First-principles data

KLiVF6 (C2, monoclinic); r2SCAN+U; magnetisation 0.089 T
HgHfGeO5 (C2/c, monoclinic); r2SCAN meta-GGA; mean Bader basin volume (Hg) 20.6 Å³; mean Bader basin volume (Hf) 9.9 Å³; mean Bader basin volume (Ge) 8.1 Å³; mean Bader basin volume (O) 15.1 Å³
Pd4CuIn3 (P4/mmm, tetragonal); r2SCAN meta-GGA; nearest neighbours (Pd–Cu) 2.67 Å; nearest neighbours (Pd–In) 2.76 Å
AgSbF6 (P-31c); HSE06 hybrid DFT; computed band gap 3.8 eV
filled skutterudite TbFe4P12; r2SCAN meta-GGA; electrons per atom (filled shells, Tb 5d) 2.2; band centre from the Fermi level (filled shells, Tb 5d) -4.30 eV; electrons per atom (filled shells, Fe 3d) 7.1; band centre from the Fermi level (filled shells, Fe 3d) -1.40 eV; electrons per atom (filled shells, P 3p) 3.4; band centre from the Fermi level (filled shells, P 3p) -3.95 eV
TiAl5 (P6322, hexagonal); r2SCAN meta-GGA; wavelength (dip in reflectance) 480 nm; reflectance (dip in reflectance) 57 %
Sc2GaGe (Amm2, orthorhombic); r2SCAN meta-GGA; resistivity times mean free path along worst axis 40.3 ×10⁻¹⁶ Ω m²
ZrRu3Ga2 (P-3m1, trigonal); r2SCAN meta-GGA; mean Bader basin volume (Zr) 11.7 Å³; mean Bader basin volume (Ru) 17.4 Å³; mean Bader basin volume (Ga) 12.2 Å³
ErCoC (P42/mmc, tetragonal); r2SCAN meta-GGA; states at the Fermi level per eV per atom of its element (Er 5d) 0.088; states at the Fermi level per eV per atom of its element (Co 3d) 0.59; states at the Fermi level per eV per atom of its element (C 2p) 0.092
MgSc2S4 thiospinel; r2SCAN meta-GGA; bulk over shear modulus 2.58; longitudinal sound speed 6.57 km/s; transverse sound speed 3.32 km/s; mean sound speed 3.72 km/s; Debye temperature 397 K; minimum lattice thermal conductivity 0.95 W/(m K)
Ni2Ir2Cu (P-1); r2SCAN meta-GGA; states at the Fermi level per eV per atom of its element (Ni 3d) 1.03; states at the Fermi level per eV per atom of its element (Ir 5d) 1.20; states at the Fermi level per eV per atom of its element (Cu 3d) 0.22
PrNdGeI2 (P3m1); HSE06 hybrid DFT (remark: 4f levels left out); computed least direct gap 0.69 eV
Cs2ReBr5F (I4mm, tetragonal); r2SCAN+rVV10; electrons per atom (filled shells, Cs 5p) 6.0; band centre from the valence band top (filled shells, Cs 5p) -7.29 eV; electrons per atom (filled shells, Re 5d) 5.0; band centre from the valence band top (filled shells, Re 5d) -2.86 eV; electrons per atom (filled shells, Br 4p) 5.4; band centre from the valence band top (filled shells, Br 4p) -2.30 eV
Ti10Ga3Sb3 (P-62m, hexagonal); r2SCAN meta-GGA; permittivity at 633 nm (ε1) -1.5; permittivity at 633 nm (ε2) 22
Co2CrV3(PO4)6 (P1, triclinic); r2SCAN+U; hole mass (at 11° from c) 4.6 m_e; hole mass (at 17° from the normal to the bc plane) 22 m_e
NpAm2O6 (P-3m1, trigonal); r2SCAN+U; mean Bader basin volume (Np) 15.2 Å³; mean Bader basin volume (Am) 15.3 Å³; mean Bader basin volume (O) 12.0 Å³
La2CoGa10 (I4/mmm, tetragonal); r2SCAN meta-GGA; states at the Fermi level 0.28 per eV per atom
Mg8IrGe2 (C2/m, monoclinic); r2SCAN meta-GGA; plasma frequency 3.06 eV; rms Fermi velocity 5.84 ×10⁵ m/s; resistivity times mean free path 32.8 ×10⁻¹⁶ Ω m²; lowest plasma frequency 2.04 eV; highest plasma frequency 3.57 eV; resistivity times mean free path along best axis 25.5 ×10⁻¹⁶ Ω m²
AgAuZn4 (F-43m, cubic); r2SCAN meta-GGA; permittivity at 633 nm (ε1) -3.7; permittivity at 633 nm (ε2) 39
Mg2RuSi (P63/mmc, hexagonal); r2SCAN meta-GGA; reflectance (450 nm) 46 %; reflectance (550 nm) 48 %; reflectance (633 nm) 54 %; reflectance (650 nm) 54 %
C28H22N2Nd2O18 (P-1); r2SCAN+rVV10; hole mass (at 4° from [1−11]) 2.8 m_e; hole mass (at 23° from b) 18 m_e; hole mass (at 26° from [10−1]) 49 m_e
RbPuGeS4 (P-1, triclinic); r2SCAN+rVV10; magnetisation 0.31 T
Ta5GaP2 (I4/mcm); r2SCAN meta-GGA; volume 16 Å³ per atom
Rb2NiPt2S4 (Fmmm, orthorhombic); r2SCAN+rVV10; electron mass (along c) 0.80 m_e; electron mass (along b) 2.1 m_e; electron mass (along a) 3.0 m_e